Computed values

At the r2SCAN+rVV10 level, FeCd₁₁As₂₄ (C222) shows a magnetic moment of 0.0 μB/atom. At the r²SCAN level, Tc5Co2 (R-3m) shows a magnetic moment of 0.8 μB/atom. According to r2SCAN+rVV10, Ag₃GeTe₄ (I4̄2m) has a magnetic moment of 0.0 μB/atom. At the r²SCAN level, SrNiZn (Pnma) shows a magnetic moment of 0.0 μB/atom. At the r²SCAN level, ScPtCd (Cmcm) shows a magnetic moment of 0.0 μB/atom. At the r²SCAN level, Ca₄Ag₃In (Pmm2) shows a magnetic moment of 0.0 μB/atom. According to HSE, Cu₂SnSe₂S (Cc) has a magnetic moment of 0.0 μB/atom. According to r²SCAN, Mo₂₄InSi₇ (Im3̄) has a magnetic moment of 0.0 μB/atom. At the r²SCAN level, GaRuO₄ (I4₁md) shows a magnetic moment of 0.0 μB/atom. At the r2SCAN+U level, Cu₃₂Cd₁₅FeO₆₄ (I4̄) (remark: the magnetic order is undecided) shows a magnetic moment of 0.0 μB/atom. At the r2SCAN+rVV10 level, LiSrIn₄ (Immm) shows a magnetic moment of 0.0 μB/atom. At the r²SCAN level, ZnTiN₂ (I4̄2d) shows a magnetic moment of 0.0 μB/atom.